Rh diffusing by the vacancy mechanism in TiAl₃ (space group I4/mmm) (initial Rh substitution on the Al sublattice with an Al vacancy, most stable pair places Rh on a Ti site, chemical-potential bounds set by the pure elements or zero vacancy formation energy, no other compounds considered) was studied in r2SCAN (remark: this method missed its lab check; diffusion in real samples may be far faster), where its Q with thermal equilibrium vacancies (Ti-rich limit) equals 2.90 eV and its Q with thermal equilibrium vacancies (Al-rich limit) equals 3.48 eV. Within RPBE on r²SCAN geometries, La diffusing by the vacancy mechanism in NiAl (space group Pm3̄m) (Al-site species + V_Al pair, chemical-potential range cut off by elemental precipitation or spontaneous vacancies, stability against other compounds not imposed) (remark: the same calculation in r2SCAN missed its lab check; diffusion in real samples may be far faster) is found to have a Q with thermal equilibrium vacancies (Ni-rich limit) of 1.82 eV and a Q with thermal equilibrium vacancies (Al-rich limit) of 2.87 eV. Within optB86b-vdW on r²SCAN geometries, Ca diffusing by the vacancy mechanism in V₂AlC (space group P6₃/mmc) (replacing aluminum, with an aluminum-site vacancy as its partner) (remark: the same calculation in r2SCAN missed its lab check; an upper bound; diffusion in real samples may be far faster) is found to have a diffusion activation energy at the equilibrium vacancy concentration, bulk Al reference of 3.46 eV. Pd diffusing by the vacancy mechanism in Ti₃SiC₂ (space group P6₃/mmc) (replacing silicon, with a silicon-site vacancy as its partner) was studied in r2SCAN (remark: this method missed its lab check; diffusion in real samples may be far faster), where its diffusion activation energy at the equilibrium vacancy concentration, bulk Si reference equals 2.78 eV.